Computed values

rutile GeO<sub>2</sub>, point defect v<sub>Ge</sub>, charge -1, spin 1/2, about Cs symmetry, nucleus: Ge with 6 O at 1.73 to 2.03 Å, 2.86 Å from the atom with the most spin by HSE06 hybrid DFT (remark: the state is in doubt) → e²qQ/h of ⁷³Ge 49.8 MHz, asymmetry of the EFG tensor 0.17, ∫(ρ↑ − ρ↓) dV over the atom's Voronoi cell -0.002 electrons, integrated s spin density inside the atomic PAW sphere -0.001 electrons, p-orbital spin population in the atom's PAW sphere -0.002 electrons
alpha-quartz SiO<sub>2</sub> in #154, Ge<sub>Si</sub>-O<sub>i</sub>, charge +1, spin 1/2, about C1 symmetry, nucleus: Ge with 4 O at 1.69 to 1.93 Å, part of the defect, 1.93 Å from the atom with the most spin by HSE06 hybrid DFT → e²qQ/h of ⁷³Ge -91.6 MHz, asymmetry of the EFG tensor 0.18, ∫(ρ↑ − ρ↓) dV over the atom's Voronoi cell -0.002 electrons, integrated s spin density inside the atomic PAW sphere -0.001 electrons, p-orbital spin population in the atom's PAW sphere -0.003 electrons
GaN, Ge<sub>Ga</sub>-v<sub>Ga</sub>, charge -1, spin 1/2, about Cs symmetry, nucleus: Ge with 4 N at 1.79 to 1.91 Å, part of the defect, 5.12 Å from the atom with the most spin by DD-PBE0 on HSE06 geometries → e²qQ/h of ⁷³Ge 38.2 MHz, ∫(ρ↑ − ρ↓) dV over the atom's Voronoi cell 0.000 electrons
α-Al2O3 in R-3c, Ge on Al's site next to a vacancy of O, charge 0, spin 1/2, about C1 symmetry, nucleus: Ge with 3 O at 1.95 to 2.20 Å, part of the defect and with the most spin by HSE06 hybrid DFT → e²qQ/h of ⁷³Ge 56.4 MHz, asymmetry of the EFG tensor 0.55, ∫(ρ↑ − ρ↓) dV over the atom's Voronoi cell 0.260 electrons, integrated s spin density inside the atomic PAW sphere 0.220 electrons, p-orbital spin population in the atom's PAW sphere 0.036 electrons, atomic d spin population ρ<sub>d</sub> (PAW sphere) 0.002 electrons
bixbyite In<sub>2</sub>O<sub>3</sub> in #206, Ge<sub>In</sub>-N<sub>O</sub>, charge +1, spin 1/2, on the In site with 6 O at a mean 2.18 Å, about C1 symmetry, nucleus: Ge with 5 O at 1.93 to 1.99 Å and 1 N at 1.96 Å, part of the defect, 1.96 Å from the atom with the most spin by HSE06 hybrid DFT (remark: this charge is never the stable one) → e²qQ/h of ⁷³Ge 31.4 MHz, asymmetry of the EFG tensor 0.45, ∫(ρ↑ − ρ↓) dV over the atom's Voronoi cell -0.009 electrons, integrated s spin density inside the atomic PAW sphere -0.006 electrons, p-orbital spin population in the atom's PAW sphere -0.009 electrons